## bromine atom bound to the bare copper(111) surface, 1.14 adsorbates per nm²
rev-vdW-DF2 results
shortest bond length between an Br atom of the adsorbate and an Cu atom of the surface: 2.52 Å